Computed values

According to revPBE, NaLaS2 in R-3m has an atomic volume of 27 Å3/atom.
According to SevenNet-l3i5 (machine-learned potential), hexagonal indium aluminum sulfide InAlS<sub>3</sub> in P6<sub>3</sub>/mmc (-0.5% strain applied along the [11-20] axis) has an atomic volume of 21 Å3/atom.